Task: estimate the transition-state theory on r2SCAN+rVV10 (no better than guessing on published processes) result for the initial uptake of Mo(CO)6 after the inhibitor 3-hexyne (100 Pa; a full layer wherever it stays) on bare W(110) vs. amorphous Si3N4 (4.3 nm⁻² NH2, 4.3 nm⁻² NH) (precursor partial pressure 10 Pa) (remark: this method missed its lab check on sticking probabilities; first steps on ideal surfaces, not a film's selectivity; one patch of a glass that a learned potential made; the limits are for a further step that takes 1 s or no time; the slab has a lower form; this approach missed its lab check on selectivity; uptake on W(110) is rough).
Answer: lower limit of log10 of the uptake-rate ratio W(110)/Si3N4 at 250 °C -12.8, lower limit of log10 of the uptake-rate ratio W(110)/Si3N4 at 350 °C -13.2, upper limit of log10 of the uptake rate on W(110) over that on Si3N4 at 250 °C -11.1 and upper limit of log10 of the uptake rate on W(110) over that on Si3N4 at 350 °C -9.7